First-principles data

* SnSiO4 [P21/c], +2.4% biaxial strain in the (001) plane: GLLB-SC electron band mass 0.34 m_0